Formula	Functional	Result
cubic LuPd(111)/tetragonal CdAs2(100)	r2SCAN+rVV10	shortest nearest-neighbor distance across the interface 2.65 angstrom; interfacial dipole -1.14 eV
hexagonal WN(10-10)/tetragonal TaBO4(110)	r2SCAN+rVV10	shortest nearest-neighbor distance across the interface 2.82 angstrom; interfacial dipole 0.09 eV
Fm-3m Ca(110) on F-43m YPtSb(110)	r2SCAN+rVV10	shortest nearest-neighbor distance across the interface 2.73 angstrom; interfacial dipole -0.75 eV
tetragonal IrO2(110)/cubic Ge(100)	r2SCAN+rVV10	shortest nearest-neighbor distance across the interface 1.81 angstrom; interfacial dipole 1.60 eV
F-43m InSb(111)A on P63/mmc WS2(0001)	r2SCAN+rVV10	shortest nearest-neighbor distance across the interface 3.33 angstrom
cubic NiSi2(110)/orthorhombic YScO3(100)	r2SCAN+rVV10	shortest nearest-neighbor distance across the interface 1.72 angstrom; interfacial dipole 1.92 eV
hexagonal Tb(0001)/hexagonal ZnS(10-10) [4H polytype]	r2SCAN+rVV10	shortest nearest-neighbor distance across the interface 2.68 angstrom; interfacial dipole -0.55 eV
hexagonal NbB2(11-20)/orthorhombic TiP2S6(110)	r2SCAN+rVV10	shortest nearest-neighbor distance across the interface 1.84 angstrom; interfacial dipole -1.18 eV
Fm-3m Pb(110) on R-3m KLaS2(10-14)	r2SCAN+rVV10	shortest nearest-neighbor distance across the interface 2.90 angstrom; interfacial dipole 0.85 eV
orthorhombic LaRh(010)/tetragonal BaS3(100)	r2SCAN+rVV10	shortest nearest-neighbor distance across the interface 2.28 angstrom; interfacial dipole -1.47 eV
P-3m1 PtSe2(0001) on C2/m MgV2O6(001)	r2SCAN+rVV10	shortest nearest-neighbor distance across the interface 2.97 angstrom; interfacial dipole -0.33 eV
hexagonal CoSn(10-10)/SiO2(100) (P43212)	r2SCAN+rVV10	shortest nearest-neighbor distance across the interface 1.79 angstrom; interfacial dipole -3.54 eV
cubic Ni3Si(110)/cubic HfO2(110)	r2SCAN+rVV10	shortest nearest-neighbor distance across the interface 1.91 angstrom; interfacial dipole 0.96 eV
hexagonal TaSi2(10-10)/orthorhombic Ba2ZnAs2(010)	r2SCAN+rVV10	shortest nearest-neighbor distance across the interface 2.69 angstrom; interfacial dipole 1.88 eV
cubic Si(111)/cubic Ge(111)	r2SCAN+rVV10	shortest nearest-neighbor distance across the interface 2.40 angstrom
hexagonal NbSe2(0001)/orthorhombic TlF3(010)	r2SCAN+rVV10	shortest nearest-neighbor distance across the interface 2.90 angstrom; interfacial dipole -1.84 eV